Computed values

At the HSE06 level, niobium at the carbon position (Nb_{C}) in silicon carbodiimide nitride (Si2CN4) (No. 41) (with the pure elements as reservoirs) (remark: a hybrid suits this metal reservoir poorly; not checked against measurements) shows a formation energy for EF in the middle of the band gap of 1.37 eV, an equilibrium charge state for a mid-gap Fermi level of 1 e, a ΔEf(q = +2) with the Fermi energy at the VBM of -1.91 eV, a ΔEf(q = +1) with the Fermi energy at the VBM of -1.52 eV, a ΔEf(q = -1) with the Fermi energy at the VBM of 5.06 eV and a ΔEf(q = -3) with the Fermi energy at the VBM of 14.00 eV.